First-principles data

With DFT-HSE06, we obtain for TmZnSn (space group P63/mmc) (on the lattice of TmZnAl) a mean density of states in a window of roughly ±0.2 eV centred on EF of 0.245 states/eV per atom, a degree of spin polarisation around EF of -26.89 % and a maximum local spin moment of 1.051 μB.